DFT results

formula; system; functional; remark; binding energy (positive if bound) relative to 2 separate atoms of interstitial F 0.9 Å into the amorphous HfO2 (Fermi level at the VBM of monolayer WS2) [eV]; binding energy (positive if bound) relative to 2 separate atoms of interstitial F 0.9 Å into the amorphous HfO2 (Fermi level at mid-gap of monolayer WS2) [eV]; binding energy (positive if bound) relative to 2 separate atoms of interstitial F 0.9 Å into the amorphous HfO2 (Fermi level at the CBM of monolayer WS2) [eV]
S vacancy with 2 F atoms added near the interface between amorphous HfO₂ and monolayer WS₂; defect depth 1.5 Å from interface 1, host monolayer WS₂; r2SCAN+rVV10; "one site in one model; includes a wider rearrangement of the stack; not checked against measurements"; 0.65; -1.06; -2.67